Calculated properties

the gas-phase protolysis SiH2I2 + (CH3)3CNH2 → SiH2INHC(CH3)3 + HI by transition-state theory with Eckart tunneling on PW6B95-D3(BJ)//ωB97X-D3(BJ) (remark: the same calculation in ωB97M-V missed its lab check on rates) => log10 of the high-pressure-limit rate constant (cm³ molecule⁻¹ s⁻¹) at 100 °C -15.9, log10 of the high-pressure-limit rate constant (cm³ molecule⁻¹ s⁻¹) at 200 °C -15.8, log10 of the high-pressure-limit rate constant (cm³ molecule⁻¹ s⁻¹) at 300 °C -15.7, log10 of the high-pressure-limit rate constant (cm³ molecule⁻¹ s⁻¹) at 400 °C -15.6
the gas-phase addition OsO4 + CH3OH → OsO3(CH3O)(OH) by transition-state theory with Eckart tunneling on PBE0-D3(BJ)//ωB97X-D3(BJ) (remark: not checked against measurements; may be far slower at low pressure) => log10 of the high-pressure-limit rate constant (cm³ molecule⁻¹ s⁻¹) at 100 °C -26.6, log10 of the high-pressure-limit rate constant (cm³ molecule⁻¹ s⁻¹) at 200 °C -23.9, log10 of the high-pressure-limit rate constant (cm³ molecule⁻¹ s⁻¹) at 300 °C -22.1, log10 of the high-pressure-limit rate constant (cm³ molecule⁻¹ s⁻¹) at 400 °C -20.8
protonolysis reaction SnCl₂(g) + CH₃SH(g) → Sn(CH₃S)Cl(g) + HCl(g) by transition-state theory with Eckart tunneling on ωB97M-V//ωB97X-D3(BJ) (remark: this method missed its lab check on rates) => log10 of the high-pressure-limit rate constant (cm³ molecule⁻¹ s⁻¹) at 100 °C -17.0, log10 of the high-pressure-limit rate constant (cm³ molecule⁻¹ s⁻¹) at 200 °C -16.5, log10 of the high-pressure-limit rate constant (cm³ molecule⁻¹ s⁻¹) at 300 °C -16.1, log10 of the high-pressure-limit rate constant (cm³ molecule⁻¹ s⁻¹) at 400 °C -15.8
gas-phase abstraction Mo((CH3)3CN)2Cl2 + H → Mo((CH3)3CN)2Cl + HCl by transition-state theory with Eckart tunneling on PBE0-D3(BJ)//ωB97X-D3(BJ) (remark: not checked against measurements; overstated, as the saddle lies below the reactants) => log10 of the high-pressure-limit rate constant (cm³ molecule⁻¹ s⁻¹) at 100 °C -9.2, log10 of the high-pressure-limit rate constant (cm³ molecule⁻¹ s⁻¹) at 200 °C -9.5, log10 of the high-pressure-limit rate constant (cm³ molecule⁻¹ s⁻¹) at 300 °C -9.7, log10 of the high-pressure-limit rate constant (cm³ molecule⁻¹ s⁻¹) at 400 °C -9.9
the gas-phase abstraction MoCl4 + GeH3 → MoCl3 + GeH3Cl by transition-state theory with Eckart tunneling on ωB97M-V//ωB97X-D3(BJ) (remark: not checked against measurements; overstated, as the saddle lies below the reactants) => log10 of the high-pressure-limit rate constant (cm³ molecule⁻¹ s⁻¹) at 100 °C -10.4, log10 of the high-pressure-limit rate constant (cm³ molecule⁻¹ s⁻¹) at 200 °C -11.1, log10 of the high-pressure-limit rate constant (cm³ molecule⁻¹ s⁻¹) at 300 °C -11.5, log10 of the high-pressure-limit rate constant (cm³ molecule⁻¹ s⁻¹) at 400 °C -11.8
the gas-phase protolysis Ru(C2H5)Cp(CO)2 + CH3CH2OH → Ru(CH3CH2O)Cp(CO)2 + C2H6 by transition-state theory with Eckart tunneling on ωB97M-V//ωB97X-D3(BJ) (remark: this method missed its lab check on rates) => log10 of the high-pressure-limit rate constant (cm³ molecule⁻¹ s⁻¹) at 100 °C -44.3, log10 of the high-pressure-limit rate constant (cm³ molecule⁻¹ s⁻¹) at 200 °C -38.2, log10 of the high-pressure-limit rate constant (cm³ molecule⁻¹ s⁻¹) at 300 °C -34.2, log10 of the high-pressure-limit rate constant (cm³ molecule⁻¹ s⁻¹) at 400 °C -31.4
abstraction reaction Nb(CH₃O)₅ + OH → Nb(CH₃O)₄(HCHO) + H₂O in the gas phase by transition-state theory with Eckart tunneling on r2SCAN-D4//ωB97X-D3(BJ) (remark: not checked against measurements; in ωB97M-V at 300 °C it's limited by collisions, so only an upper bound; overstated, as the saddle lies below the reactants) => log10 of the high-pressure-limit rate constant (cm³ molecule⁻¹ s⁻¹) at 100 °C -9.3, log10 of the high-pressure-limit rate constant (cm³ molecule⁻¹ s⁻¹) at 200 °C -9.2, log10 of the high-pressure-limit rate constant (cm³ molecule⁻¹ s⁻¹) at 300 °C -9.2, log10 of the high-pressure-limit rate constant (cm³ molecule⁻¹ s⁻¹) at 400 °C -9.1
gas-phase silyl group transfer between Pt(CH₃)₂(CO)₂ and Si₂H₆ producing Pt(SiH₃)(CH₃)(CO)₂ and SiH₃CH₃ by transition-state theory with Eckart tunneling on CCSD(T)//ωB97X-D3(BJ) (remark: not checked against measurements; a far lower saddle may exist; its basis overbinds saddles with such heavy atoms, so the barrier is probably too low) => log10 of the high-pressure-limit rate constant (cm³ molecule⁻¹ s⁻¹) at 100 °C -28.6, log10 of the high-pressure-limit rate constant (cm³ molecule⁻¹ s⁻¹) at 200 °C -25.8, log10 of the high-pressure-limit rate constant (cm³ molecule⁻¹ s⁻¹) at 300 °C -24.0, log10 of the high-pressure-limit rate constant (cm³ molecule⁻¹ s⁻¹) at 400 °C -22.7
oxidative addition Pt(CH₃)₂(CO)₂(g) + Si₂H₆(g) → Pt(SiH₃)₂(CH₃)₂(CO)₂(g) by transition-state theory with Eckart tunneling on ωB97M-V//ωB97X-D3(BJ) (remark: this method missed its lab check on rates; may be far slower at low pressure) => log10 of the high-pressure-limit rate constant (cm³ molecule⁻¹ s⁻¹) at 100 °C -27.4, log10 of the high-pressure-limit rate constant (cm³ molecule⁻¹ s⁻¹) at 200 °C -24.8, log10 of the high-pressure-limit rate constant (cm³ molecule⁻¹ s⁻¹) at 300 °C -23.1, log10 of the high-pressure-limit rate constant (cm³ molecule⁻¹ s⁻¹) at 400 °C -21.8
exchange reaction SiH₃N(CH₃)₂(g) + SiCl(CH₃)₃(g) → SiH₂ClN(CH₃)₂(g) + SiH(CH₃)₃(g) by transition-state theory with Eckart tunneling on PW6B95-D3(BJ)//ωB97X-D3(BJ) (remark: not checked against measurements) => log10 of the high-pressure-limit rate constant (cm³ molecule⁻¹ s⁻¹) at 100 °C -36.5, log10 of the high-pressure-limit rate constant (cm³ molecule⁻¹ s⁻¹) at 200 °C -32.1, log10 of the high-pressure-limit rate constant (cm³ molecule⁻¹ s⁻¹) at 300 °C -29.1, log10 of the high-pressure-limit rate constant (cm³ molecule⁻¹ s⁻¹) at 400 °C -27.1
the gas-phase oxidative addition Pt(PF3)3 + CH3CH2I → Pt(C2H5)I(PF3)3 by transition-state theory with Eckart tunneling on ωB97M-V//ωB97X-D3(BJ) (remark: this method missed its lab check on rates; may be far slower at low pressure; backside and radical paths weren't searched) => log10 of the high-pressure-limit rate constant (cm³ molecule⁻¹ s⁻¹) at 100 °C -30.6, log10 of the high-pressure-limit rate constant (cm³ molecule⁻¹ s⁻¹) at 200 °C -27.4, log10 of the high-pressure-limit rate constant (cm³ molecule⁻¹ s⁻¹) at 300 °C -25.2, log10 of the high-pressure-limit rate constant (cm³ molecule⁻¹ s⁻¹) at 400 °C -23.7
exchange reaction MoOF₄(g) + TiCl₄(g) → MoOClF₃(g) + TiCl₃F(g) by transition-state theory with Eckart tunneling on r2SCAN-D4//ωB97X-D3(BJ) (remark: not checked against measurements; part of the path wasn't followed, so the barrier may be higher) => log10 of the high-pressure-limit rate constant (cm³ molecule⁻¹ s⁻¹) at 100 °C -17.6, log10 of the high-pressure-limit rate constant (cm³ molecule⁻¹ s⁻¹) at 200 °C -16.9, log10 of the high-pressure-limit rate constant (cm³ molecule⁻¹ s⁻¹) at 300 °C -16.4, log10 of the high-pressure-limit rate constant (cm³ molecule⁻¹ s⁻¹) at 400 °C -16.1
the gas-phase protolysis Ti(CH3O)F3 + CH3OH → Ti(CH3O)2F2 + HF by transition-state theory with Eckart tunneling on ωB97M-V//ωB97X-D3(BJ) (remark: this method missed its lab check on rates) => log10 of the high-pressure-limit rate constant (cm³ molecule⁻¹ s⁻¹) at 100 °C -17.4, log10 of the high-pressure-limit rate constant (cm³ molecule⁻¹ s⁻¹) at 200 °C -16.7, log10 of the high-pressure-limit rate constant (cm³ molecule⁻¹ s⁻¹) at 300 °C -16.2, log10 of the high-pressure-limit rate constant (cm³ molecule⁻¹ s⁻¹) at 400 °C -15.9
gas-phase protolysis WH2Cp2 + CH3CH2OH → WH2(CH3CH2O)Cp + CpH by transition-state theory with Eckart tunneling on ωB97M-V//ωB97X-D3(BJ) (remark: this method missed its lab check on rates; part of the path wasn't followed, so the barrier may be higher) => log10 of the high-pressure-limit rate constant (cm³ molecule⁻¹ s⁻¹) at 100 °C -36.2, log10 of the high-pressure-limit rate constant (cm³ molecule⁻¹ s⁻¹) at 200 °C -31.8, log10 of the high-pressure-limit rate constant (cm³ molecule⁻¹ s⁻¹) at 300 °C -28.9, log10 of the high-pressure-limit rate constant (cm³ molecule⁻¹ s⁻¹) at 400 °C -26.8
gas-phase silyl group transfer between SiH₂I₂ and SiH₂Cl₂ producing SiH₂ISiHCl₂ and HI by transition-state theory with Eckart tunneling on CCSD(T)//ωB97X-D3(BJ) (remark: not checked against measurements; its basis overbinds saddles with such heavy atoms, so the barrier is probably too low) => log10 of the high-pressure-limit rate constant (cm³ molecule⁻¹ s⁻¹) at 100 °C -45.4, log10 of the high-pressure-limit rate constant (cm³ molecule⁻¹ s⁻¹) at 200 °C -38.9, log10 of the high-pressure-limit rate constant (cm³ molecule⁻¹ s⁻¹) at 300 °C -34.6, log10 of the high-pressure-limit rate constant (cm³ molecule⁻¹ s⁻¹) at 400 °C -31.5
the gas-phase oxidative addition Ru(PhEt) + H2S → RuH(PhEt)(SH), PhEt: ethylbenzene by transition-state theory with Eckart tunneling on r2SCAN-D4//ωB97X-D3(BJ) (ωB97X-V for some structures) (remark: the same calculation in ωB97M-V missed its lab check on rates; in ωB97M-V at 300 °C it's limited by collisions, so only an upper bound; needs a change of spin, so may be far slower; overstated, as the saddle lies below the reactants; may be far slower at low pressure) => log₁₀ k_∞ at 100 °C (triplet PES, k_∞ in cm³ molec⁻¹ s⁻¹) -9.4, log₁₀ k_∞ at 200 °C (triplet PES, k_∞ in cm³ molec⁻¹ s⁻¹) -9.3, log₁₀ k_∞ at 300 °C (triplet PES, k_∞ in cm³ molec⁻¹ s⁻¹) -9.3, log₁₀ k_∞ at 400 °C (triplet PES, k_∞ in cm³ molec⁻¹ s⁻¹) -9.3
gas-phase abstraction Ru(PhEt)(chd) + F → Ru(cyclo[C(CHCH3)CHCHCHCHCH])(chd) + HF, PhEt: ethylbenzene, chd: 1,3-cyclohexadiene by transition-state theory with Eckart tunneling on PW6B95-D3(BJ)//ωB97X-D3(BJ) (remark: not checked against measurements; in ωB97M-V at 300 °C it's limited by collisions, so only an upper bound; overstated, as the saddle lies below the reactants) => log10 of the high-pressure-limit rate constant (cm³ molecule⁻¹ s⁻¹) at 100 °C -9.3, log10 of the high-pressure-limit rate constant (cm³ molecule⁻¹ s⁻¹) at 200 °C -9.2, log10 of the high-pressure-limit rate constant (cm³ molecule⁻¹ s⁻¹) at 300 °C -9.2, log10 of the high-pressure-limit rate constant (cm³ molecule⁻¹ s⁻¹) at 400 °C -9.2
gas-phase reaction (C5H5)Rh(CH2CHCHCH2) + HBr → Rh(CH₂CHCHCH₂)Br + cyclopentadiene by transition-state theory with Eckart tunneling on ωB97M-V//ωB97X-D3(BJ) (remark: this method missed its lab check on rates) => log10 of the high-pressure-limit rate constant (cm³ molecule⁻¹ s⁻¹) at 100 °C -25.4, log10 of the high-pressure-limit rate constant (cm³ molecule⁻¹ s⁻¹) at 200 °C -23.0, log10 of the high-pressure-limit rate constant (cm³ molecule⁻¹ s⁻¹) at 300 °C -21.3, log10 of the high-pressure-limit rate constant (cm³ molecule⁻¹ s⁻¹) at 400 °C -20.2
protonolysis reaction W(NH₂)₃Cl₂(g) + NH₃(g) → W(NH₂)₄Cl(g) + HCl(g) by transition-state theory with Eckart tunneling on ωB97M-V//ωB97X-D3(BJ) (remark: this method missed its lab check on rates; strong spin-orbit coupling is left out) => log10 of the high-pressure-limit rate constant (cm³ molecule⁻¹ s⁻¹) at 100 °C -18.0, log10 of the high-pressure-limit rate constant (cm³ molecule⁻¹ s⁻¹) at 200 °C -17.0, log10 of the high-pressure-limit rate constant (cm³ molecule⁻¹ s⁻¹) at 300 °C -16.3, log10 of the high-pressure-limit rate constant (cm³ molecule⁻¹ s⁻¹) at 400 °C -15.9
exchange reaction W(CH₃)₆(g) + BH₃(g) → WH(CH₃)₅(g) + BH₂CH₃(g) by transition-state theory with Eckart tunneling on r2SCAN-D4//ωB97X-D3(BJ) (ωB97X-V for some structures) (remark: not checked against measurements; overstated, as the saddle lies below the reactants) => log10 of the high-pressure-limit rate constant (cm³ molecule⁻¹ s⁻¹) at 100 °C -12.6, log10 of the high-pressure-limit rate constant (cm³ molecule⁻¹ s⁻¹) at 200 °C -12.7, log10 of the high-pressure-limit rate constant (cm³ molecule⁻¹ s⁻¹) at 300 °C -12.7, log10 of the high-pressure-limit rate constant (cm³ molecule⁻¹ s⁻¹) at 400 °C -12.7
the gas-phase protolysis WO2(NH2)Cl + NH3 → WO2(NH2)2 + HCl by transition-state theory with Eckart tunneling on ωB97M-V//ωB97X-D3(BJ) (remark: this method missed its lab check on rates) => log10 of the high-pressure-limit rate constant (cm³ molecule⁻¹ s⁻¹) at 100 °C -21.7, log10 of the high-pressure-limit rate constant (cm³ molecule⁻¹ s⁻¹) at 200 °C -19.9, log10 of the high-pressure-limit rate constant (cm³ molecule⁻¹ s⁻¹) at 300 °C -18.8, log10 of the high-pressure-limit rate constant (cm³ molecule⁻¹ s⁻¹) at 400 °C -17.9
protonolysis reaction Al(C₂H₅)(NH₂)₂(g) + NH₃(g) → Al(NH₂)₃(g) + C₂H₆(g) by transition-state theory with Eckart tunneling on CCSD(T)//ωB97X-D3(BJ) (remark: the same calculation in ωB97M-V missed its lab check on rates) => log10 of the high-pressure-limit rate constant (cm³ molecule⁻¹ s⁻¹) at 100 °C -19.7, log10 of the high-pressure-limit rate constant (cm³ molecule⁻¹ s⁻¹) at 200 °C -18.4, log10 of the high-pressure-limit rate constant (cm³ molecule⁻¹ s⁻¹) at 300 °C -17.5, log10 of the high-pressure-limit rate constant (cm³ molecule⁻¹ s⁻¹) at 400 °C -16.8
the gas-phase protolysis MoHCp2I + HI → MoCp2I2 + H2 by transition-state theory with Eckart tunneling on ωB97M-V//ωB97X-D3(BJ) (remark: this method missed its lab check on rates) => log10 of the high-pressure-limit rate constant (cm³ molecule⁻¹ s⁻¹) at 100 °C -27.5, log10 of the high-pressure-limit rate constant (cm³ molecule⁻¹ s⁻¹) at 200 °C -24.4, log10 of the high-pressure-limit rate constant (cm³ molecule⁻¹ s⁻¹) at 300 °C -22.3, log10 of the high-pressure-limit rate constant (cm³ molecule⁻¹ s⁻¹) at 400 °C -20.9
protonolysis reaction SiHCl₂OCH₃(g) + CH₃OH(g) → SiHCl(OCH₃)₂(g) + HCl(g) by transition-state theory with Eckart tunneling on CCSD(T)//ωB97X-D3(BJ) (remark: the same calculation in ωB97M-V missed its lab check on rates; part of the path wasn't followed, so the barrier may be higher) => log10 of the high-pressure-limit rate constant (cm³ molecule⁻¹ s⁻¹) at 100 °C -22.3, log10 of the high-pressure-limit rate constant (cm³ molecule⁻¹ s⁻¹) at 200 °C -20.7, log10 of the high-pressure-limit rate constant (cm³ molecule⁻¹ s⁻¹) at 300 °C -19.6, log10 of the high-pressure-limit rate constant (cm³ molecule⁻¹ s⁻¹) at 400 °C -18.9
gas-phase reaction CuCl + GeH₃ → Cu + GeH₃Cl by transition-state theory with Eckart tunneling on PBE0-D3(BJ)//ωB97X-D3(BJ) (remark: not checked against measurements; overstated, as the saddle lies below the reactants) => log10 of the high-pressure-limit rate constant (cm³ molecule⁻¹ s⁻¹) at 100 °C -9.5, log10 of the high-pressure-limit rate constant (cm³ molecule⁻¹ s⁻¹) at 200 °C -9.4, log10 of the high-pressure-limit rate constant (cm³ molecule⁻¹ s⁻¹) at 300 °C -9.4, log10 of the high-pressure-limit rate constant (cm³ molecule⁻¹ s⁻¹) at 400 °C -9.5
protonolysis reaction SiH(CH₃)₃(g) + CH₃CH₂OH(g) → Si(CH₃)₃(OCH₂CH₃)(g) + H₂(g) by transition-state theory with Eckart tunneling on CCSD(T)//ωB97X-D3(BJ) (remark: the same calculation in ωB97M-V missed its lab check on rates) => log10 of the high-pressure-limit rate constant (cm³ molecule⁻¹ s⁻¹) at 100 °C -34.8, log10 of the high-pressure-limit rate constant (cm³ molecule⁻¹ s⁻¹) at 200 °C -30.6, log10 of the high-pressure-limit rate constant (cm³ molecule⁻¹ s⁻¹) at 300 °C -27.8, log10 of the high-pressure-limit rate constant (cm³ molecule⁻¹ s⁻¹) at 400 °C -25.8
protonolysis reaction Ta(CH₃)₃(OH)Cl(g) + H₂O(g) → Ta(CH₃)₃(OH)₂(g) + HCl(g) by transition-state theory with Eckart tunneling on r2SCAN-D4//ωB97X-D3(BJ) (remark: the same calculation in ωB97M-V missed its lab check on rates) => log10 of the high-pressure-limit rate constant (cm³ molecule⁻¹ s⁻¹) at 100 °C -16.6, log10 of the high-pressure-limit rate constant (cm³ molecule⁻¹ s⁻¹) at 200 °C -15.9, log10 of the high-pressure-limit rate constant (cm³ molecule⁻¹ s⁻¹) at 300 °C -15.4, log10 of the high-pressure-limit rate constant (cm³ molecule⁻¹ s⁻¹) at 400 °C -15.0
protonolysis reaction SiH₂Cl₂(g) + CH₃CH₂OH(g) → SiHCl₂OCH₂CH₃(g) + H₂(g) by transition-state theory with Eckart tunneling on CCSD(T)//ωB97X-D3(BJ) (remark: the same calculation in ωB97M-V missed its lab check on rates) => log10 of the high-pressure-limit rate constant (cm³ molecule⁻¹ s⁻¹) at 100 °C -30.5, log10 of the high-pressure-limit rate constant (cm³ molecule⁻¹ s⁻¹) at 200 °C -27.3, log10 of the high-pressure-limit rate constant (cm³ molecule⁻¹ s⁻¹) at 300 °C -25.2, log10 of the high-pressure-limit rate constant (cm³ molecule⁻¹ s⁻¹) at 400 °C -23.6
the gas-phase abstraction YCl3 + SiCl3 → YCl2 + SiCl4 by transition-state theory with Eckart tunneling on r2SCAN-D4//ωB97X-D3(BJ) (remark: not checked against measurements; in ωB97M-V at 300 °C it's limited by the products' separation, so only an upper bound; overstated, as the saddle lies below the reactants) => log10 of the high-pressure-limit rate constant (cm³ molecule⁻¹ s⁻¹) at 100 °C -20.3, log10 of the high-pressure-limit rate constant (cm³ molecule⁻¹ s⁻¹) at 200 °C -18.2, log10 of the high-pressure-limit rate constant (cm³ molecule⁻¹ s⁻¹) at 300 °C -16.7, log10 of the high-pressure-limit rate constant (cm³ molecule⁻¹ s⁻¹) at 400 °C -15.7
gas-phase abstraction Ti(N(CH3)2)2Cl2 + O → Ti(CH3NCH2)(N(CH3)2)Cl2 + OH by transition-state theory with Eckart tunneling on ωB97M-V//ωB97X-D3(BJ) (remark: not checked against measurements; in ωB97M-V at 300 °C it's limited by collisions, so only an upper bound; overstated, as the saddle lies below the reactants; the pair may be trapped as a complex) => log10 of the high-pressure-limit rate constant (cm³ molecule⁻¹ s⁻¹) at 100 °C -9.2, log10 of the high-pressure-limit rate constant (cm³ molecule⁻¹ s⁻¹) at 200 °C -9.2, log10 of the high-pressure-limit rate constant (cm³ molecule⁻¹ s⁻¹) at 300 °C -9.1, log10 of the high-pressure-limit rate constant (cm³ molecule⁻¹ s⁻¹) at 400 °C -9.1
protonolysis reaction SiH₂ClOCH₃(g) + CH₃OH(g) → SiH₂(OCH₃)₂(g) + HCl(g) by transition-state theory with Eckart tunneling on r2SCAN-D4//ωB97X-D3(BJ) (remark: the same calculation in ωB97M-V missed its lab check on rates; part of the path wasn't followed, so the barrier may be higher) => log10 of the high-pressure-limit rate constant (cm³ molecule⁻¹ s⁻¹) at 100 °C -21.0, log10 of the high-pressure-limit rate constant (cm³ molecule⁻¹ s⁻¹) at 200 °C -19.7, log10 of the high-pressure-limit rate constant (cm³ molecule⁻¹ s⁻¹) at 300 °C -18.8, log10 of the high-pressure-limit rate constant (cm³ molecule⁻¹ s⁻¹) at 400 °C -18.2
gas-phase protolysis of the antimony complex Sb(N(CH₃)₂)3 by CH₃OH to give Sb(N(CH₃)₂)2(CH₃O) + HN(CH₃)₂ by transition-state theory with Eckart tunneling on r2SCAN-D4//ωB97X-D3(BJ) (remark: the same calculation in ωB97M-V missed its lab check on rates) => log10 of the high-pressure-limit rate constant (cm³ molecule⁻¹ s⁻¹) at 100 °C -14.7, log10 of the high-pressure-limit rate constant (cm³ molecule⁻¹ s⁻¹) at 200 °C -14.7, log10 of the high-pressure-limit rate constant (cm³ molecule⁻¹ s⁻¹) at 300 °C -14.6, log10 of the high-pressure-limit rate constant (cm³ molecule⁻¹ s⁻¹) at 400 °C -14.5